| Compound | Symmetry | System | Functional | Remark | Result |
|---|---|---|---|---|---|
| wurtzite AlN co-doped with Hf on 4.17% of cation sites and C on 4.17% of anion sites | - | zero pressure, one Al46Hf2C2N46 SQS | r²SCAN+rVV10 | - | longitudinal sound speed along c at open circuit 10.29 km/s |
| sapphire (alumina) | - | aluminum-site chromium (Cr_Al), charge 0, spin 3/2, about C3 symmetry, nucleus: Cr with 6 O at 1.94 to 1.99 Å, part of the defect and with the most spin | r²SCAN on HSE06 geometries | transition-metal guests' couplings missed their lab check; the orbital term is left out, and may be large; in a test radical the isotropic part was over 25% off the all-electron value | isotropic ⁵³Cr hyperfine coupling a 27.3 MHz; axial ⁵³Cr hyperfine coupling b (A∥ = a + 2b) -0.22 MHz |
| Re3Ge7 | Cmcm | r2SCAN structure, axes a < b < c | HSE | - | mean Fermi velocity 3.42 ×10⁵ m/s |
| amorphous SiO2 with 4.1 OH per nm² | - | Si atom (in H8NSi3; bonded to 2 H and N, and to O of the surface) of the adsorbed product of the step O-H* + SiH3(NSi2H6) → O-SiH2(NSi2H6)* + H2, coverage 0.69 per nm² | HSE06 ΔSCF on r²SCAN+rVV10 geometries | its lab check passed, but had no case like this; one small patch, and a learned potential made the glass; the surface is metastable, as it has a lower form; the product may have lower forms | core-level Si 2p3/2 binding energy (from the vacuum level of the adsorbate-free surface, calibrated to one measured line) 107.51 eV; core-level Si 2p3/2 binding-energy shift (relative to the substrate's own line) -1.40 eV |
| isolated system of two neutral bromine atoms | - | unrestricted formalism, lowest electronic state obtained | scalar-relativistic r²SCAN | - | expectation value of S² (2.2 Å apart) 0.00 |
| isolated system of one neutral titanium atom and one neutral cobalt atom | - | lowest-energy state found, zero impact parameter, as a function of c.m. collision energy | scalar-relativistic LDA | not checked against measurements | distance of closest approach (at 1000 eV) 0.508 Å; distance of closest approach (at 3000 eV) 0.3443 Å |
| silicon-I | - | substitutional gallium complexed with substitutional boron (Ga_Si–B_Si), charge -1, spin 1/2, about C3v symmetry, nucleus: Si with 4 Si at 2.36 Å, 6.47 Å from the atom with the most spin, mean of 3 alike | HSE | probably depends on the cell's size | net spin on the atom (in its Voronoi cell) 0.010 electrons; net p spin on the atom (in its PAW sphere) 0.005 electrons |
| aqueous oxidation of the Si-Si bond of Si(SiH3)F2-SiH3 (a cluster model of silicon) by peracetic acid with HF | - | stepwise oxidation mechanism, with 3 additional explicit waters, etchant as a preformed complex at 1 M | ωB97M-V/C-PCM//B3LYP-D4 | this method missed its lab check | Gibbs energy barrier at 25 °C (largest rise from the reactants or any minimum reached first) 68.4 kJ/mol; log10 of the Eyring rate per bond in s⁻¹ (25 °C, 1 mol/L of preassociated etchant) 0.8 |